Calculated properties

Bi7Cu8P16TeSe48 [C2] was studied in r2SCAN+D4 (remark: the magnetic order is undecided), where its net magnetic moment equals 0.01 μB per atom.
a (0001)-oriented Zr<sub>9</sub>Pd<sub>8</sub>N<sub>6</sub> surface [R32] (slab: large) was studied in learned potential, on a structure that it relaxed and DFT didn't, where its adsorption energy of H by a learned potential, on a structure that it relaxed and DFT didn't equals -0.17 eV, its adsorption energy of OH by a learned potential, on a structure that it relaxed and DFT didn't equals 0.85 eV and its adsorption energy of H less that of OH by a learned potential, on a structure that it relaxed and DFT didn't equals -1.02 eV.
Within r2SCAN+rVV10, TlGeAsO<sub>6</sub> [P321] is found to have a formation energy of -1.39 eV per atom.
PtCd<sub>3</sub> [Pm-3m] was studied in r2SCAN, where its bulk modulus equals 109 GPa.
Bi<sub>4</sub>Ti<sub>12</sub>N<sub>9</sub> [C2/m] was studied in r2SCAN, where its density equals 6.72 g/cm³, its cohesive energy equals 5.77 eV/atom and its states at Fermi level equals 0.457 per eV per atom.
Within r2SCAN, MgZn<sub>4</sub>Al<sub>6</sub>TiO<sub>16</sub> [R-3m] is found to have an energy above competing phases of 30 meV/atom.
NaTa<sub>3</sub>N<sub>4</sub> [P-3m1] was studied in r2SCAN+rVV10, where its density equals 11.64 g/cm³, its energy above competing phases equals 170 meV/atom, its cohesive energy equals 6.79 eV/atom and its states at Fermi level equals 0.04 per eV per atom.
Within r2SCAN, Nb<sub>7</sub>Mo<sub>2</sub>O<sub>9</sub> [P4/mmm] is found to have a formation energy of -2.05 eV per atom.